Computed values

the 180° domain wall on (31-40) in wurtzite CuI, an IDB* with a kink every 3½ cells, whose step moves those kinks | HSE06 on r2SCAN+rVV10 geometries (remark: not checked against measurements; a lower form on the path isn't counted) | domain wall formation energy per unit area 82.8 mJ/m² | activation energy per unit area for moving the entire domain wall one step 19.3 mJ/m²
(11-20)-oriented 180° domain wall in Ga0.933Sc0.067N with the wurtzite structure, the armchair inversion boundary, one random arrangement of 240 sites | LDA on r2SCAN+rVV10 geometries (remark: not checked against measurements) | domain wall formation energy per unit area 365 mJ/m² | average domain wall migration barrier per unit area for a one-step advance of a flat wall 304 mJ/m²
the 180° domain wall on (10-10) in wurtzite GaN, the zigzag inversion boundary IDB*, at +1% biaxial strain across the polar axis | LDA on r2SCAN+rVV10 geometries (remark: not checked against measurements) | domain wall formation energy per unit area 328.4 mJ/m² | activation energy per unit area for moving the entire domain wall one step 522.1 mJ/m²
(100) 180° domain wall in orthorhombic Pca21 ZrO2, with the tetragonal pattern kept and the polar layers in register, strained across the polar axis by +1.5% along a and 0% along b | PBEsol (remark: not checked against measurements) | domain wall formation energy per unit area 190.9 mJ/m² | DW motion barrier for a uniform one-step displacement of the whole wall, O confined to its cation tetrahedron 83.0 mJ/m² | change in polarization across the wall, with oxygen staying in its cation tetrahedron 103.1 μC cm⁻²
(10-10)-oriented 180° domain wall in Ga0.630Sc0.370N with the wurtzite structure, the zigzag inversion boundary IDB*, one random arrangement of 216 sites | LDA on r2SCAN+rVV10 geometries (remark: not checked against measurements) | domain wall formation energy per unit area 193 mJ/m² | average domain wall migration barrier per unit area for a one-step advance of a flat wall 301 mJ/m²
(31-40)-oriented 180° domain wall in ZnS with the wurtzite structure, an IDB* with a kink every 3½ cells, whose step moves those kinks | PBEsol (remark: not checked against measurements) | domain wall formation energy per unit area 174.1 mJ/m² | activation energy per unit area for moving the entire domain wall one step 66.7 mJ/m² | polarization change across the domain wall 129.0 μC cm⁻²
the 180° domain wall on (100) in polar orthorhombic (Pca21) HfO2, with the tetragonal pattern kept and the polar layers shifted by half a cell, strained across the polar axis by -1.5% along a and 0% along b | PBEsol (remark: not checked against measurements) | domain wall formation energy per unit area 484.7 mJ/m² | DW motion barrier for a uniform one-step displacement of the whole wall, O confined to its cation tetrahedron 9.2 mJ/m² | change in polarization across the wall, with oxygen staying in its cation tetrahedron 113.1 μC cm⁻²
the 180° domain wall on (10-10) in wurtzite Al0.667Gd0.333N, the zigzag inversion boundary IDB*, one random arrangement of 216 sites | LDA on r2SCAN+rVV10 geometries (remark: not checked against measurements; the walls aren't all flat) | domain wall formation energy per unit area 105 mJ/m² | average domain wall migration barrier per unit area for a one-step advance of a flat wall 359 mJ/m²
the 180° domain wall on (21-30) in wurtzite LiI, an IDB* with a kink every 2½ cells, whose step moves those kinks, at -3% biaxial strain across the polar axis | LDA on r2SCAN+rVV10 geometries (remark: not checked against measurements) | domain wall formation energy per unit area 44.7 mJ/m² | activation energy per unit area for moving the entire domain wall one step 32.8 mJ/m²
the 180° domain wall on (11-20) in wurtzite SiC, the armchair inversion boundary, at +4% biaxial strain across the polar axis | r²SCAN (remark: not checked against measurements) | domain wall formation energy per unit area 428.3 mJ/m² | activation energy per unit area for moving the entire domain wall one step 505.3 mJ/m² | polarization change across the domain wall 353.0 μC cm⁻²
(10-10)-oriented 180° domain wall in BeO with the wurtzite structure, the zigzag inversion boundary IDB* | r²SCAN (remark: not checked against measurements) | domain wall formation energy per unit area 215.5 mJ/m² | activation energy per unit area for moving the entire domain wall one step 505.4 mJ/m² | polarization change across the domain wall 247.8 μC cm⁻²
(11-20)-oriented 180° domain wall in Al0.792Sc0.208N with the wurtzite structure, the armchair inversion boundary, one random arrangement of 240 sites | r2SCAN+rVV10 (remark: not checked against measurements) | domain wall formation energy per unit area 259 mJ/m² | average domain wall migration barrier per unit area for a one-step advance of a flat wall 220 mJ/m²
the 180° domain wall on (010) in polar orthorhombic (Pca21) Zr0.750Ce0.250O2, with the tetragonal pattern reversed and the polar layers in register, which is locally Pbca, one random arrangement of 168 sites | PBEsol on r2SCAN+rVV10 geometries (remark: not checked against measurements) | domain wall formation energy per unit area 12 mJ/m² | mean barrier for the wall to move one step, held flat (with oxygen crossing the cation plane) 311 mJ/m²
the 180° domain wall on (10-10) in wurtzite Al0.750Mg0.167Ta0.083N, the zigzag inversion boundary IDB*, one random arrangement of 216 sites | r2SCAN+rVV10 (remark: not checked against measurements) | domain wall formation energy per unit area 188 mJ/m² | average domain wall migration barrier per unit area for a one-step advance of a flat wall 328 mJ/m²
the 180° domain wall on (110) in polar orthorhombic (Pca21) Hf0.5Zr0.5O2, with the tetragonal pattern reversed and the polar layers shifted by half a cell, cations ordered in planes that alternate along c | HSE06 on r2SCAN+rVV10 geometries (remark: not checked against measurements; the cell's two walls differ) | domain wall formation energy per unit area 738.9 mJ/m² | DW motion barrier for a uniform one-step displacement of the whole wall, O confined to its cation tetrahedron 136.6 mJ/m²
(11-20)-oriented 180° domain wall in AlN with the wurtzite structure, the armchair inversion boundary, at +1% biaxial strain across the polar axis | PBEsol (remark: not checked against measurements) | domain wall formation energy per unit area 278.3 mJ/m² | activation energy per unit area for moving the entire domain wall one step 249.2 mJ/m² | polarization change across the domain wall 257.5 μC cm⁻²